* Sc4RhCu2Ga intermetallic in R-3m, (10-10) facet, thickness t = 4.0 Å: SG4 work function 3.14 eV